Computed values

Compound & Space group & experiment & Method & Elastic shear modulus [GPa] & Young's modulus (Y) [GPa] \\
\hline
CoFe$_{4}$Se$_{4}$ & I4/m & - & r2SCAN meta-GGA & 28 & 73 \\
LiSc$_{2}$Te$_{4}$ & R$\bar{3}$m & - & r²SCAN+rVV10 & 14 & 36 \\
Ta$_{8}$W & P$\bar{3}$1m & - & r²SCAN+rVV10 & 71 & 193 \\
Cs$_{2}$NaCrF$_{6}$ & R$\bar{3}$m & - & r²SCAN+U & 20 & 52 \\
Ca3VO4 & I4/mmm & - & r²SCAN+U & 87 & 212 \\
La2O3 & R-3m & - & r2SCAN meta-GGA & 34 & 94 \\
half-Heusler TiRuSb & F-43m & - & r2SCAN meta-GGA & 40 & 110 \\
niobium digermanide & P6$_{2}$22 & - & r2SCAN meta-GGA & 116 & 278 \\
RbScZr$_{2}$O$_{2}$N$_{2}$ & P6$_{3}$mc & - & r2SCAN meta-GGA & 95 & 238 \\
Ca2LaAgAsBr5 & P-3m1 & - & r²SCAN+rVV10 & 11 & 29 \\
eta-AuSn$_{4}$ & Ccce & AuSn4 (Aea2): Young's modulus 71 GPa (polycrystal, bulk cast sample, annealed, ultrasonic resonance) & r2SCAN meta-GGA & 14 & 40 \\
CsGdF$_{4}$ & P2$_{1}$/m & - & r2SCAN meta-GGA & 13 & 34 \\
La3Rh3Si2 & Pnma & - & r2SCAN meta-GGA & 28 & 74 \\
LiTi$_{2}$N$_{3}$ & Immm & - & DFT (PBEsol) & 159 & 385 \\
NdCo2Si2 & I4/mmm & - & r2SCAN meta-GGA & 98 & 238 \\
ordered In$_{0.5}$Al$_{1.5}$Te$_{3}$ & P3$_{1}$ & - & r2SCAN meta-GGA & 16 & 40 \\